## hydroxylated monoclinic ZrO2(-111), with 4.5 bridging OH per nm², carrying the product of O-H* + MoO2(acac)2 → O-MoO2(acac)* + Hacac, H2 adsorbed, 1.33 nm² cell
ωB97M-V//r2SCAN+rVV10 results
remark: not checked against measurements
E_ads of the molecule (negative = bound): -0.20 eV

## clean (111) facet of Pt, reaction Hf(NMe2)4 → Hf(NMe2)3* + NMe2* (Hf(NMe2)4 = tetrakis(dimethylamido)hafnium) at a full inhibitor layer of butanal (bound by butanal → C4H7O* + ½ H2; 5.4 per nm²), 1.67 nm² cell, gas at 10 Pa
transition-state theory on r2SCAN+rVV10 results
remark: not checked against measurements; from a constrained structure, not a true saddle; the reference layer relaxed to a lower form; with estimated vibrations
log10 of the forward prefactor in s⁻¹ at 250 °C, with the adsorbed state as the initial state: 7.9
base-10 logarithm of the unimolecular rate constant from the adsorbed state in s⁻¹ at 250 °C: -24.8